Calculated properties

r2SCAN gives orthorhombic Zr3ZnN (space group Cmcm) a highest mode slope of 4.7 cm-1/GPa, a highest mode Gruneisen parameter of 1.27, a least Gruneisen parameter of modes from 50 cm-1 of 0.7 and a bulk modulus of 140 GPa.
HSE06+SOC gives free carriers (electrons) in orthorhombic ZrSnS3 (space group Pnma) a Seebeck coefficient at 900 K (doping 1e+18 per cm³) of -699 μV/K, a Seebeck coefficient at 900 K (doping 1e+19 per cm³) of -501 μV/K, a Seebeck coefficient at 900 K (doping 1e+20 per cm³) of -304 μV/K and a Seebeck coefficient at 900 K (doping 1e+21 per cm³) of -120 μV/K.
r²SCAN+rVV10 predicts that triclinic MnIn2Se3S (space group P1) has a mean on site force constant (Mn) of 104 N/m, a mean on site force constant (In) of 146 N/m, a mean on site force constant (Se) of 117 N/m and a mean on site force constant (S) of 122 N/m.
r2SCAN predicts that tetragonal Pt2CuAl (space group P4/mmm) has an electron phonon coupling lambda of 0.17, a three lowest branches share of lambda of 61 %, a superconducting temperature of 0.00 K, a superconducting temperature anisotropic of 0.00 K, a Sommerfeld coefficient with phonon enhancement of 2.0 mJ/(K² mol of formula units) and a states of both spins at Fermi level of 0.18 per eV per atom.